Formula	Space group	Case	Functional	Result
titanium manganese telluride (TiMnTe₄)	P3̄m1	Ti-site Sn (SnTi), on 1 of 4 sublattice sites	PBEsol+DMFT	maximum PM-phase persistent d-shell moment 3.210 Bohr magnetons; max. instantaneous d moment 3.420 Bohr magnetons
calcite-type FeBO₃	-	-	PBEsol+DMFT	maximum PM-phase persistent d-shell moment 4.717 Bohr magnetons; max. instantaneous d moment 4.743 Bohr magnetons
hafnium titanium vanadium nitride (Hf₄TiVN₄)	Cm	-	PBEsol+DMFT	maximum PM-phase persistent d-shell moment 0.410 Bohr magnetons; max. instantaneous d moment 1.870 Bohr magnetons; effective mass enhancement 1.234
hafnium tantalum vanadium carbide (Hf₂Ta₂V₃C₇)	R3m	C-site N (N_{C}) (site 5 of 7), dopant: N, 14.3%	PBEsol+DMFT	maximum PM-phase persistent d-shell moment 0.350 Bohr magnetons; max. instantaneous d moment 1.831 Bohr magnetons
intermetallic TiNbFe₄	P3̄m1	-	PBEsol+DMFT	maximum PM-phase persistent d-shell moment 0.485 Bohr magnetons; max. instantaneous d moment 1.850 Bohr magnetons; effective mass enhancement 1.571
CrVO4-type InVO₄	-	-	PBEsol+DMFT	maximum PM-phase persistent d-shell moment 0.069 Bohr magnetons; max. instantaneous d moment 1.476 Bohr magnetons
PtCu3	Pm-3m	Ru substituting for Pt, 1 in 8	PBEsol+DMFT	maximum PM-phase persistent d-shell moment 0.628 Bohr magnetons; max. instantaneous d moment 1.557 Bohr magnetons
intermetallic Mn₂PtNi₉	P3̄m1	(0001) surface, 6.1 Å thin film	PBEsol+DMFT	maximum PM-phase persistent d-shell moment 3.929 Bohr magnetons; max. instantaneous d moment 4.014 Bohr magnetons